Simulation summary

rev-vdW-DF2 gives CH3NC(CH3)(O)NCH3* on Ru(0001) a shortest interfacial N–Ru bond, adsorbate N to surface Ru of 2.09 angstrom, a shortest interfacial O–Ru bond, adsorbate O to surface Ru of 1.99 angstrom, a max. C-N bond length (adsorbate) of 1.55 angstrom, a C–C bond distance in the adsorbate of 1.52 angstrom and an adsorbate C–O bond length of 1.35 angstrom.